Calculated properties

When the (110) facet of Ba8CuGa2 [No. 12] (10.8 Å slab) is calculated with r2SCAN, the γ_surf is 0.36 J m⁻².

We ran SevenNet-0 (machine-learned potential) on the (11-20) facet of Zr3O [No. 182] (11.2 Å slab) and found that its γ_surf is 1.85 J m⁻².

We ran HSE06 on the (010) facet of Cd3Se2Te [No. 9] (7.6 Å slab) and found that its γ_surf is 0.24 J m⁻².

When the (110) facet of LiMoOsAl [No. 216] (8.5 Å slab) is calculated with PBEsol, the γ_surf is 2.49 J m⁻².